{"compound": "C15 Cr2Ta", "system": "iron substituting for tantalum, 1/8 substitution", "method": "MN15-L", "remark": "doubtful", "DOS near EF (about ±0.4 eV) [states/eV per atom]": 0.770, "spin polarization near the Fermi level [%]": -2.80, "net magnetic moment of the simulation cell (spin only) [μB]": 4.461, "maximum local spin moment [μB]": 3.417}
{"compound": "Ti2LaBaO6", "space_group": "P4/mmm", "system": "yttrium substituting for barium, 1/4 substitution", "method": "HSE06", "DOS near EF (about ±0.4 eV) [states/eV per atom]": 0.254}
{"compound": "Pb3Li8", "space_group": "C2/m", "method": "r2SCAN+SOC", "DOS near EF (about ±0.4 eV) [states/eV per atom]": 0.205}
{"compound": "WMoNb2O10", "space_group": "P-4m2", "method": "r2SCAN+rVV10", "DOS near EF (about ±0.4 eV) [states/eV per atom]": 0.297}
{"compound": "AlCu4", "space_group": "C2/m", "method": "PBEsol", "DOS near EF (about ±0.4 eV) [states/eV per atom]": 0.313}
{"compound": "D03-ordered AlFe3", "system": "neutral aluminum-on-iron antisite defect (next to 8 Fe), 32 atoms/cell", "method": "BEEF-vdW", "DOS near EF (about ±0.4 eV) [states/eV per atom]": 1.005, "spin polarization near the Fermi level [%]": -48.36, "net magnetic moment of the simulation cell (spin only) [μB]": 45.7, "maximum local spin moment [μB]": 2.460}
{"compound": "AlRh3Ca2Si4", "space_group": "P-4m2", "method": "HSE06", "DOS near EF (about ±0.4 eV) [states/eV per atom]": 0.408}
{"compound": "Ni3Ge", "space_group": "P6_3/mmc", "system": "neutral nickel-on-germanium antisite defect, 24 atoms/cell", "method": "PBEsol", "DOS near EF (about ±0.4 eV) [states/eV per atom]": 1.232, "spin polarization near the Fermi level [%]": -8.47, "maximum local spin moment [μB]": 0.420}
{"compound": "B6N3P2As", "space_group": "P3m1", "system": "neutral missing arsenic atom, 48 atoms/cell", "method": "HSE06", "DOS near EF (about ±0.4 eV) [states/eV per atom]": 0.061}
{"compound": "Rh6MnCr", "space_group": "P4/mmm", "system": "vanadium substituting for chromium, 1/4 substitution", "method": "PBEsol", "DOS near EF (about ±0.4 eV) [states/eV per atom]": 0.975, "spin polarization near the Fermi level [%]": 30.16, "net magnetic moment of the simulation cell (spin only) [μB]": 12.94, "maximum local spin moment [μB]": 2.978}
{"compound": "SnNi14Mn", "space_group": "P4/mmm", "system": "neutral oxygen interstitial, 32 atoms/cell", "method": "PBEsol", "DOS near EF (about ±0.4 eV) [states/eV per atom]": 1.358, "spin polarization near the Fermi level [%]": -35.10, "net magnetic moment of the simulation cell (spin only) [μB]": 19.15, "maximum local spin moment [μB]": 3.112}
{"compound": "PtIrSnO6", "space_group": "Cm", "method": "r2SCAN+rVV10", "DOS near EF (about ±0.4 eV) [states/eV per atom]": 0.319, "spin polarization near the Fermi level [%]": -42.62, "maximum local spin moment [μB]": 0.666}
{"compound": "Ga2InN2As", "space_group": "Imm2", "system": "neutral missing gallium atom (next to 2 N), 30 atoms/cell", "method": "r2SCAN+SOC", "DOS near EF (about ±0.4 eV) [states/eV per atom]": 0.092}
{"compound": "Pt2VMoSe8", "space_group": "P2", "method": "r2SCAN+rVV10", "remark": "doubtful", "DOS near EF (about ±0.4 eV) [states/eV per atom]": 0.304, "spin polarization near the Fermi level [%]": -27.55, "maximum local spin moment [μB]": 1.533}
{"compound": "MoTaSe4", "space_group": "Pmma", "method": "rVV10", "DOS near EF (about ±0.4 eV) [states/eV per atom]": 0.574, "shear modulus (VRH average) [GPa]": 26.22, "Young's modulus (Voigt–Reuss–Hill average) [GPa]": 66.20, "Poisson's ratio (Voigt–Reuss–Hill average)": 0.262}
{"compound": "AlZr3N", "space_group": "Cmcm", "system": "lead substituting for zirconium (14-fold site), Pb doping level: 5.56%", "method": "SG4", "DOS near EF (about ±0.4 eV) [states/eV per atom]": 0.594}
{"compound": "PuPd5Al2", "space_group": "C2/m", "system": "Sc substituting for Pu, 1 in 4", "method": "HISS", "DOS near EF (about ±0.4 eV) [states/eV per atom]": 0.202, "spin polarization near the Fermi level [%]": -1.74, "net magnetic moment of the simulation cell (spin only) [μB]": 5.044, "maximum local spin moment [μB]": 4.803}
{"compound": "Sc5Ga2Si", "space_group": "Fmmm", "system": "neutral Ga-on-Sc antisite (14-fold site), 32-atom cell", "method": "MS0", "DOS near EF (about ±0.4 eV) [states/eV per atom]": 0.855}
{"compound": "CuMgSb", "space_group": "Cmc2_1", "system": "bismuth substituting for antimony, 1/8 substitution", "method": "HSE06", "DOS near EF (about ±0.4 eV) [states/eV per atom]": 0.093}
{"compound": "Al6Cu3Ni2Pt", "space_group": "Fmm2", "method": "HSE06", "DOS near EF (about ±0.4 eV) [states/eV per atom]": 0.184}
{"compound": "Si2CGe", "space_group": "Pmm2", "system": "boron substituting for silicon (site 6 of 6), 1/24 substitution", "method": "HISS", "DOS near EF (about ±0.4 eV) [states/eV per atom]": 0.064}
{"compound": "In4TaTi5", "space_group": "P4/mmm", "system": "neutral carbon interstitial, 40 atoms/cell", "method": "r2SCAN", "DOS near EF (about ±0.4 eV) [states/eV per atom]": 0.797}
{"compound": "CuFe2ZrHf", "space_group": "Cc", "method": "r2SCAN", "DOS near EF (about ±0.4 eV) [states/eV per atom]": 0.980, "formation energy referenced to the C2/c phases of Zr2Fe2Cu and Hf2Fe2Cu [meV/atom]": 1.100}
{"compound": "Ca2FeO3Br", "space_group": "P4/nmm", "method": "r2SCAN+D3(BJ)", "remark": "not the ground state", "DOS near EF (about ±0.4 eV) [states/eV per atom]": 0.140, "maximum local spin moment [μB]": 3.751}